TASK on r2SCAN geometries run on Cd-doped InP (F-43m, 6.25% of In sites substituted, 1.2×10²¹ cm⁻³), regular array of uncharged dopant atoms, r2SCAN+rVV10-optimized cell of the undoped host, spin-orbit effects omitted (remark: the same calculation in HSE06 missed its lab check) finished: blue shift of the absorption edge = 0.457 eV, hole optical effective mass = 0.529 m0, ħω_p = 1.79 eV